Computed values

formula; case; functional; remark; electric quadrupole coupling constant C_Q of the O-17 nucleus [MHz]
amorphous InGaZnO4 cooled from the melt at 3 K/ps; "O atom (bonded to 2 In and 2 Zn; 3.35 Å from the defect) at an O vacancy (charge +2; the missing O was bonded to 1 Ga and 2 Zn; nearest metals Ga at 2.0 Å, Zn at 2.1 Å, Zn at 2.7 Å, Ga at 3.1 Å and Ga at 3.1 Å)"; HSE06 on r²SCAN geometries; "such values missed their lab check; a learned potential made the glass; the structure isn't a minimum in HSE06; includes a lasting rearrangement of the glass"; -2.51